DFT results

When Hf3TaSb4 (hafnium tantalum antimonide) (R3) is calculated with PET-OMat-S (machine-learned potential), the Voigt–Reuss–Hill shear modulus is 46.92 GPa, the VRH Young's modulus is 123.7 GPa, the maximum phonon frequency at Γ (simulation cell) is 196.0 cm⁻¹, the mixing energy relative to HfSb and TaSb in the P213 structure is 7.800 meV atom⁻¹, the Hill-averaged Poisson ratio is 0.318 and the polycrystalline longitudinal sound velocity is 3.914 km s⁻¹. When the Ta-Ru-Co-Ni compound Ta2RuCo2Ni3 (Amm2) is calculated with SevenNet-l3i5 (machine-learned potential), the Voigt–Reuss–Hill shear modulus is 63.10 GPa, the VRH Young's modulus is 173.1 GPa, the maximum phonon frequency at Γ (simulation cell) is 261.6 cm⁻¹, the mixing energy relative to Ta2RuCo5 and Ta2RuNi5 in the Cmmm structure is 7.318 meV atom⁻¹, the Hill-averaged Poisson ratio is 0.372 and the polycrystalline longitudinal sound velocity is 5.018 km s⁻¹. When Hf2CrN3 (I4/mmm) is calculated with PET-OMat-S (machine-learned potential), the Voigt–Reuss–Hill shear modulus is 130.4 GPa, the VRH Young's modulus is 330.7 GPa, the C11 is 441.0 GPa, the C12 is 160.6 GPa, the C13 is 132.5 GPa and the C33 is 408.3 GPa. When ordered HfCuSn0.5Si0.5As0.75P0.25 (Fmm2) is calculated with SevenNet-0 (machine-learned potential), the Voigt–Reuss–Hill shear modulus is 33.47 GPa, the VRH Young's modulus is 92.47 GPa, the maximum phonon frequency at Γ (simulation cell) is 269.7 cm⁻¹, the mixing energy relative to Hf2Cu2SnSiAs2 and Hf2Cu2SnSiP2 in the P-4m2 structure is -2.887 meV atom⁻¹, the Hill-averaged Poisson ratio is 0.381 and the polycrystalline longitudinal sound velocity is 4.341 km s⁻¹.